low-cristobalite SiO2 (101) facet terminated by single silanols at 4.9/nm², O atom (bonded to C and Al; accepting 2 H bonds from O) of intact adsorbed AlMe2(OiPr), coverage 0.61 per nm² / r2SCAN on r2SCAN+rVV10 geometries / Bader charge of O (ground state) -1.36 e / Bader charge of O (with the core hole, counting its charge) -0.79 e / adsorbate's gain of Bader electrons with the core hole (which overstates the charge transfer) 0.12